First-principles data

Task: estimate the r²SCAN+rVV10 result for a surface Cl atom (bonded to Zn of the adsorbate; 2.7 Å above the adsorbate-free surface's top heavy atom) beside reacted ZnMe2 (split into CH3ClZn (with Cl from the slab, with no bond to the surface) and CH3 (on Si)) on Si(100)-(2×1), with one Cl on each dimer atom (coverage 0.85 per nm²) (remark: other products may be lower).
Answer: Cl(surface)-Zn(adsorbate) bond distance 2.09 angstrom